With PBE0-D3(BJ)/SMD//B3LYP-D4, we obtain for the aqueous cleavage of the Si-H bond of SiH(SiH3)2-H (a cluster model of silicon) by HF2⁻ (6 further explicit waters, etchant at 1 mol/L, associative path) (remark: this method missed its lab check; the change with temperature is unreliable) a log10(k_Eyring/s⁻¹) per bond at 80 °C with 1 mol/L etchant of -0.6.
With ωB97M-V/C-PCM//B3LYP-D4, we obtain for the aqueous cleavage of the Si-O bond of Si(OCH3)2(CH=CH2)-OCH3 by acid hydrolysis with H3O⁺ (3 further explicit waters, etchant at 1 mol/L, associative path) (remark: this method missed its lab check; the change with temperature is unreliable; probably too high, as the hydronium must stay beside the bond) a log10(k_Eyring/s⁻¹) per bond at 80 °C with 1 mol/L etchant of -0.2 and a log10(k_Eyring/s⁻¹) per bond at 160 °C with 1 mol/L etchant of 0.5.
Calculations on Si–O bond cleavage in Si(OH)3-OH by HF with H3O⁺ in aqueous solution (3 further explicit waters, etchant at 1 mol/L, its parts already together, associative path) with PBE0-D3(BJ)/SMD//B3LYP-D4 (remark: this method missed its lab check; the change with temperature is unreliable) yield a base-10 logarithm of the per-bond Eyring rate in s⁻¹ at 80 °C and a pre-associated etchant concentration of 1 mol L⁻¹ of 2.1.
With PBE0-D3(BJ)/SMD//B3LYP-D4, we obtain for Sn–O bond cleavage in Sn(OH)3-OSn(OH)3 (a cluster model of SnO2) by HF in aqueous solution (2 further explicit waters, etchant at 1 mol/L, a path on which the metal first binds the new group) (remark: this method missed its lab check; the change with temperature is unreliable; the metal has fewer neighbors than in many solids, so may react far more easily than its film; the metal may hold too few waters; ωB97M-V's barriers on metals are below measured ones; forms with a further bridge, which can be much lower, were left out) a log10(k_Eyring/s⁻¹) per bond at 80 °C with 1 mol/L etchant of 6.9.
With DLPNO-CCSD(T)/CBS//B3LYP-D4 plus ωB97M-V/SMD solvation, we obtain for the aqueous cleavage of the Si-O bond of Si(CH=CH2)(OH)2-OSiH3 (a cluster model of a low-k film or a silane's monolayer) by F⁻ (3 further explicit waters, etchant at 1 mol/L, associative path) (remark: this method missed its lab check; the change with temperature is unreliable) a log10(k_Eyring/s⁻¹) per bond at 80 °C with 1 mol/L etchant of 1.7.
Calculations on Ge-Si bond breaking by F⁻(aq) in SiGe modeled as a GeH2(SiH3)-SiH3 cluster (3 further explicit waters, etchant at 1 mol/L, direct path with no adduct) with PBE0-D3(BJ)/SMD//B3LYP-D4 (remark: this method missed its lab check; the change with temperature is unreliable; ωB97M-V's barriers for Ge and SiGe are far above those from measured etch rates) yield a log10(k_Eyring/s⁻¹) per bond at 80 °C with 1 mol/L etchant of -14.3.
With r²SCAN-D4/SMD//B3LYP-D4, we obtain for the SiH3–OSiH3 + HF reaction in water (Si–O cleavage, cluster model of hydrogen silsesquioxane) (3 further explicit waters, etchant at 1 mol/L, associative path) (remark: this method missed its lab check; the change with temperature is unreliable) a log10(k_Eyring/s⁻¹) per bond at 80 °C with 1 mol/L etchant of 4.7.
With ωB97M-V/C-PCM//B3LYP-D4, we obtain for the aqueous cleavage of the Si-N bond of Si(OH)2-NH in the ring Si(OH)2NH(SiH2NH) (a cluster model of silicon nitride) by water (3 further explicit waters, in pure water, associative path) (remark: this method missed its lab check; the change with temperature is unreliable; ωB97M-V's Si-N barriers are far below those from measured etch rates) a log10 of the Eyring rate constant per bond (s⁻¹) in pure water at 80 °C of 4.6 and a log10 of the Eyring rate constant per bond (s⁻¹) in pure water at 160 °C of 4.4.
With PBE0-D3(BJ)/SMD//B3LYP-D4, we obtain for the Si-O bond-breaking step in wet etching of low-k SiCOH (modeled by the Si(CH3)3-OH cluster) by aqueous HF2⁻ (3 further explicit waters, etchant at 1 mol/L, direct path with no adduct) (remark: this method missed its lab check; the change with temperature is unreliable) a log10(k_Eyring/s⁻¹) per bond at 80 °C with 1 mol/L etchant of -1.1.
Calculations on the aqueous cleavage of the Si-Si bond of Si(AsH2)(SiH3)(OH)-SiH3 (a cluster model of silicon with arsenic) by OH⁻ (3 further explicit waters, etchant at 1 mol/L, associative path) with ωB97M-V/C-PCM//B3LYP-D4 (remark: this method missed its lab check; the change with temperature is unreliable) yield a log10(k_Eyring/s⁻¹) per bond at 80 °C with 1 mol/L etchant of 5.2.
With ωB97M-V/C-PCM//B3LYP-D4, we obtain for the aqueous cleavage of the Ti-O bond of TiF3-OTi(OH)3 (a cluster model of TiO2) by water (3 further explicit waters, in pure water, hydrolysis) (remark: this method missed its lab check; the change with temperature is unreliable; the metal has fewer neighbors than in many solids, so may react far more easily than its film; the metal may hold too few waters; ωB97M-V's barriers on metals are below measured ones; forms with a further bridge, which can be much lower, were left out) a log10 of the Eyring rate constant per bond (s⁻¹) in pure water at 80 °C of 3.2 and a log10 of the Eyring rate constant per bond (s⁻¹) in pure water at 160 °C of 4.9.
With LC-ωPBE-D3(BJ)/SMD//B3LYP-D4, we obtain for H3PO4 attack on cluster-modeled low-k organosilicate (Si(OSiH3)(CH3)2-OSiH3) in water with Si-O bond rupture (3 further explicit waters, etchant at 1 mol/L, direct path with no adduct) (remark: this method missed its lab check; the change with temperature is unreliable) a log10(k_Eyring/s⁻¹) per bond at 80 °C with 1 mol/L etchant of -2.4 and a log10(k_Eyring/s⁻¹) per bond at 160 °C with 1 mol/L etchant of -1.6.